{"compound": "Al1 Ga1 Sb2", "space_group": "P-4m2", "system": "Ba substituting for Ga, an ordered alloy", "method": "HSE06", "distance from the Ba atom to its nearest neighbour, Sb (charge 0) [Å]": 3.20, "displacement of the Ba atom from the lattice site (charge 0) [Å]": 1.11, "distance from the Ba atom to its nearest neighbour, Sb (charge -1) [Å]": 3.19, "displacement of the Ba atom from the lattice site (charge -1) [Å]": 1.28}